With LAK on r²SCAN geometries, we obtain for an O atom (bonded to 2 In and 2 Zn; 3.55 Å from the defect) at an O vacancy holding two H (charge +2; as one H on metal and a hydroxyl; the missing O was bonded to 3 In and 1 Zn; nearest metals In at 2.0 Å, In at 2.3 Å, In at 2.4 Å, Zn at 2.4 Å and Zn at 3.0 Å) in amorphous-phase InGaZnO4 (remark: such values missed their lab check; a learned potential made the glass) an oxygen-17 quadrupolar coupling C_Q of 1.36 MHz.